{"formula": "α-cristobalite SiO2(101) surface with a single-silanol density of 4.9 nm⁻²", "case": "reaction O-Mo(NMe2)3* → O-MoH(NMe2)2* + MeN=CH2 (β-hydride elimination; following O-H* + Mo(NMe2)4 → O-Mo(NMe2)3* + HNMe2; the grafted Mo is bonded to one O of the surface), 1.63 nm² cell", "xc": "RPBE//r2SCAN+rVV10", "remark": "not checked against measurements; a structure isn't fully relaxed", "energetic span of the reaction path, desorption included (largest rise from any state to a later one) [eV]": 1.33}
{"formula": "β-Si3N4(0001) surface with 6.0 NH2/nm² and 6.0 NH/nm²", "case": "reaction N-TaCl4* + NH3 → N-TaCl3(NH2)* + HCl (co-reactant's ligand exchange; following N-H* + TaCl5 → N-TaCl4* + HCl; the grafted Ta is bonded to one N of the surface; one surface proton has also moved), 1.50 nm² cell", "xc": "HSE06-D3(BJ)//r2SCAN+rVV10", "remark": "r2SCAN+rVV10 missed its lab check on barriers; other bonds change too; the saddle may be that of another motion", "energetic span of the reaction path, desorption included (largest rise from any state to a later one) [eV]": 1.82}
{"formula": "fluorinated m-HfO2(-111) with 18.3 F/nm²", "case": "ligand transfer F* + NbCl5 → Cl* + NbFCl4, which hands Cl to a top Hf atom (originally bonded to 5 F and 3 O), 1.31 nm² cell", "xc": "r2SCAN+rVV10", "remark": "this method missed its lab check on barriers; a higher saddle may lie on the way; the product has a lower form; the starting site has a lower form; the surface is metastable, as it has a lower form", "effective barrier including desorption, defined as the largest rise from any state to a later state [eV]": 1.54}
{"formula": "Mo(110) with 3.6×10¹⁴ Cl/cm² on its terrace", "case": "etch step *MoO2 + *Cl → MoO2Cl(g) (the Mo is an adatom, and takes Cl from the terrace), 1.12 nm² cell", "xc": "RPBE//r2SCAN+rVV10", "remark": "not checked against measurements; a higher saddle may lie on the way; the open-shell product is less sure", "effective barrier including desorption, defined as the largest rise from any state to a later state [eV]": 3.69}